DFT results

At the r2SCAN on HSE06 geometries level, an Ag-for-Si substitution in 3C-silicon carbide (F-43m) (3C polytype, charge 0, spin 3/2, about Td symmetry, nucleus: Si with 4 C at 1.88 to 1.89 Å, 6.18 Å from the atom with the most spin, mean of 12 alike) shows a site spin magnetisation (Voronoi-cell integration) of 0.004 electrons. At the r2SCAN on HSE06 geometries level, an In-for-Hf substitution paired with a Ta-for-Hf substitution in monoclinic hafnium oxide (P21/c) (charge -1, spin 1/2, about C1 symmetry, nucleus: Hf with 7 O at 2.05 to 2.25 Å, 3.43 Å from the atom with the most spin) shows a site spin magnetisation (Voronoi-cell integration) of 0.011 electrons. According to DD-PBE0 on HSE06 geometries, an Al-for-Zr substitution paired with an Y-for-Zr substitution in HZO (Pc) (polar orthorhombic phase, Hf and Zr in alternate (001) planes, charge -1, spin 1/2, about C1 symmetry, nucleus: Hf with 7 O at 2.03 to 2.30 Å, 2.3 Å from the atom with the most spin) (remark: this charge is never the stable one) has a site spin magnetisation (Voronoi-cell integration) of -0.007 electrons.